First-principles data

## alumina in Pbca, absolute temperature 300 K
DFT (r2SCAN) results
cubic forces at classical thermal displacements percent of harmonic: 10
four phonon percent of heat carrying phonons scattering: 3
tunnelling percent of conductivity: 6

## ZnFeP₂O₇ in P1̄
r2SCAN+U results
vibrational free energy (50 K): 89 meV/atom
vibrational free energy (100 K): 88 meV/atom
vibrational free energy (200 K): 80 meV/atom
vibrational free energy (298 K): 66 meV/atom
vibrational free energy (600 K): -10 meV/atom
vibrational free energy (1000 K): -162 meV/atom

## CsTbSiS₄ in P2₁2₁2₁
r2SCAN and r2SCAN+rVV10 results
remark: signs depend on the cell's orientation
ions' part of the Pockels coefficient (r52): 0.53 pm/V
ions' part of the Pockels coefficient (r63): 0.16 pm/V
ions' part of the Pockels coefficient (r41): 0.11 pm/V

## Ta3N5 in Cmcm
DFT (r2SCAN) results
strongest Raman line: 127 cm-1
strongest Raman line percent of area: 33
strongest Raman line efficiency: 5000 ×10⁻⁹ per cm per sr
total Raman efficiency: 15000 ×10⁻⁹ per cm per sr
mean electronic permittivity: 9.44